Simulation summary

When NaMg2InTe4 (space group Pc, #7) is calculated with r2SCAN+rVV10, the calculated min. direct gap is 1.96 eV.
We ran PBE on Cr5CoB4 (space group P4/m, #83) and found that its heat of formation is -0.42 eV per atom.
When scheelite-type KReO4 is calculated with DD-r2SCANH with spin-orbit coupling, the calculated energy gap is 7.61 eV.
We ran r2SCAN on ScOsBe2B2 (space group Cmmm, #65) and found that its crystallographic density Dx is 7.33 g/cm³, its energy relative to competing phases is 253 meV per atom, its energy of cohesion is 5.71 eV per atom and its total DOS at the Fermi energy is 0.31 per eV per atom.
When Rb2KFeF5 (space group P4/nmm, #129) is calculated with r2SCAN+U, the crystallographic density Dx is 3.67 g/cm³ and the energy relative to competing phases is 15 meV per atom.
When YbNiSi2 (space group Cmcm) is calculated with r2SCAN, the shear elastic modulus is 65 GPa and the modulus of elasticity is 165 GPa.
When tetragonal CsAuCl3 perovskite (space group I4/mmm) is calculated with evGW0 from PBE, the minimum direct band gap (evGW0) is 1.30 eV.
We ran AFQMC on cohesion (with the RPA's size correction) on NaAgF4 (space group C2/m, #12) and found that its atomisation energy per atom calculated with AFQMC is 2.94 eV per atom and its relative correlation contribution to the cohesive energy is 49 %.
We ran r2SCAN+U fit to orders, Monte Carlo on Rb2NiVCl6 (space group Fm-3m, #225) (transition: Curie) and found that its TC (energy-mapping method) is 102 K.
When LiVF3 (space group R-3m, #166) is calculated with r2SCAN, the net magnetic moment μ is 0.00 μB/atom.
When CaGe(BO3)2 (space group P-31c) is calculated with r2SCAN, the average volume per atom is 10.1 Å³ per atom.
When Bi6MgZr6F44 (space group F-43m, #216) is calculated with PBE0, the net magnetic moment μ is 0.00 μB/atom.
We ran r2SCAN+D3 on HfTiN2Br2 (space group Pmmn) and found that its average volume per atom is 19.6 Å³ per atom.
When KSn (space group C2/c, #15) is calculated with r2SCAN, the crystallographic density Dx is 3.29 g/cm³, the energy relative to competing phases is -148 meV per atom and the energy of cohesion is 2.43 eV per atom.
When Li2ZnH4 (space group Fd-3m, #227) is calculated with HSE06, the calculated energy gap is 3.88 eV.
Experimentally, As2O3 (phase not stated) has a formation enthalpy of -157 kcal/mol (298 K). We ran r2SCAN+D4 on As2O3 (space group Pna21, #33) and found that its heat of formation is -1.28 eV per atom.